* bilayer of α-In2Se3-type Ga2Te3 (fourfold side up) on α-In2Se3-type Ga2Te3 (fourfold side down) in AbBcA AcBbA stacking, sites lettered from the bottom, anions in capitals: DFT (LDA) (remark: not checked against measurements; rough, as the gap is nearly or fully closed; a layer's own planes slip at some shifts, so it may keep its form only by symmetry; a layer's own planes begin to slip between the stable stackings) energy difference relative to the AbBcA BaCcB stacking configuration 139.06 meV per unit cell